First-principles data

Compound, System, Functional, Remark, "Log10 of the defect's diffusivity in cm²/s (charge +1, at 100 °C)", "Log10 of the defect's diffusivity in cm²/s (charge +1, at 200 °C)", "Log10 of the defect's diffusivity in cm²/s (charge +1, at 300 °C)", "Log10 of the defect's diffusivity in cm²/s (charge +1, at 400 °C)"
H_i in a-In-Ga-Zn-O (In:Ga:Zn = 1:1:4), "structure 2, 156 atoms per cell", HSE06 (relaxed in HSE06) + transition-state theory with r²SCAN prefactors, "a learned potential made the glass; the activation energy is too high, to judge by measurements", -18.8, -14.9, -12.5, -10.8